Calculated properties

cesium–lanthanum neutral-atom pair in isolation, lowest electronic state found, relative to the separate atoms; scalar-relativistic Hartree-Fock (remark: not checked against measurements); V(r = 0.8 Å) 826.5 eV; V(r = 0.9 Å) 538.1 eV; V(r = 1 Å) 363.5 eV; V(r = 1.1 Å) 255.7 eV; V(r = 1.2 Å) 184.7 eV; V(r = 1.3 Å) 135.3 eV
gas-phase dissociation Hmmp → CH3OCH2C(CH3)OH + CH3, parent molecule: 1-methoxy-2-methyl-2-propanol; B2GP-PLYP-D3(BJ)//ωB97X-D3(BJ) (remark: not checked against measurements); 0 K bond dissociation energy 3.52 eV
K adatom on a freestanding 2H-MoSe$_{2}$ monolayer; HSE06 (remark: depends on the cell's size; not checked against measurements); formation enthalpy of the neutral defect with respect to bcc K -0.44 eV
(210) slab in vacuum with 11 cation layers cleaved from bulk rock-salt MgO (space group Fm-3m), bare; r²SCAN+rVV10 (remark: not checked against measurements); surface energy (mean of both faces) 2.06 J/m^2; energy relative to the bulk rock salt (Fm-3m) phase 458.2 meV per cation; size of the vacuum-level shift from one face to the other 0.00 eV
freestanding (001)-oriented HfO$_{2}$ thin film 6 cation layers thick, cut from the ferroelectric orthorhombic Pca2_1 phase, polar axis c, 1×2 cell, with 2 × (OH⁻ added on the positive face and H⁺ added on the negative face), doped with 2 Al for Hf and 1 O vacancy per 52 Å² cell, dopants in the outermost cation layer at the polarization's negative face; r²SCAN+rVV10 (remark: not checked against measurements; sensitive to the arrangement of H); doping-induced shift of the vacuum level at the positive polar face relative to that at the negative polar face -0.29 eV
SiCl$_{2}$N(CH$_{3}$)$_{2}$_ads → SiClN(CH$_{3}$)$_{2}$_ads + Cl_ads on silicon-terminated tetragonal WSi$_{2}$(112); optB88-vdW//rev-vdW-DF2 (remark: not checked against measurements); ΔE of reaction with adsorbates at infinite separation -0.07 eV
C at the asymmetric 35.4° grain boundary (1 -4 1)/(-11 -4 5) (Σ27) in bcc Mo, lowest arrangement found, 1.58 solute atoms per nm²; RPBE (remark: not checked against measurements; the solute changed the boundary's structure); mean E$_{seg}$ per solute from the lowest-energy site in bulk Mo, negative if bound -2.59 eV
InGaZnO$_{4}$ (amorphous, low density, 4.75 g/cm³), Zn atom (neighbours O at 1.78, 1.79 and 2.34 Å; nearest metal In at 2.96 Å; 2.69 Å from the defect) at an O vacancy (charge +1; the missing O was bonded to 2 In and 1 Zn; nearest metals In at 2.0 Å, In at 2.5 Å, Zn at 2.7 Å, Ga at 3.3 Å and In at 3.6 Å); HSE06 on r²SCAN geometries (remark: a learned potential made the glass; this form is never the stable one in HSE06); l = 0 component of the spin population in the atom's PAW augmentation sphere -0.006 electrons; n$_{p}$↑ − n$_{p}$↓ within the atomic PAW sphere 0.009 electrons; atomic d spin population ρ$_{d}$ within the PAW radius 0.022 electrons
amorphous multicomponent oxide with In, Ga and Zn cations in a mole ratio of 2:1:2, O atom (bonded to 2 In and 1 Zn; 3.56 Å from the defect) at an O vacancy holding two H (charge +2; as one H on metal and a hydroxyl; the missing O was bonded to 2 In and 2 Zn; nearest metals In at 2.2 Å, In at 2.6 Å, Zn at 2.7 Å, Zn at 3.0 Å and In at 3.8 Å); HSE06 on r²SCAN geometries (remark: such values missed their lab check; a learned potential made the glass; the structure isn't a minimum in HSE06); NQCC C_Q for ¹⁷O 6.05 MHz
the gas-phase ion-pair formation e⁻ + RuBr2(CO)2 → RuBr(CO)2⁺ + Br⁻ + e⁻; r²SCAN-D4//ωB97X-D3(BJ) (remark: not checked against measurements); thermochemical threshold at 0 K 8.01 eV
clean Cu(111) surface, reaction MoOCl4 → MoOCl3* + Cl*, 0.88 nm² cell; rev-vdW-DF2//r²SCAN+rVV10 (remark: r2SCAN+rVV10 missed its lab check on barriers); reaction barrier from the adsorbed state 0.34 eV; transition-state energy referenced to the reactants at infinite separation -1.84 eV
amorphous multicomponent oxide with In, Ga and Zn cations in a mole ratio of 3:1:1, O atom (bonded to 1 In and 2 Ga; 3.09 Å from the defect) at interstitial H (charge -1; as a hydroxyl; nearest metals Ga at 2.5 Å, In at 2.7 Å, In at 3.0 Å, In at 3.0 Å and In at 3.3 Å); r2SCAN (remark: such values missed their lab check; a learned potential made the glass; it may ionize in a larger cell; metals trap two of the electrons, and in HSE06 such forms are almost never as stable as charge +1; includes a lasting rearrangement of the glass); NQCC C_Q for ¹⁷O 5.49 MHz; electric-field-gradient (EFG) asymmetry η 0.19